{"compound": "orthorhombic SrBaF2Cl2", "space_group": "Imma", "method": "DFT (PBEsol)", "remark": "doubtful: it includes the strain energy of another functional's geometry", "energy of mixing from SrFCl and BaFCl in the P4/nmm structure [meV/atom]": 11.63}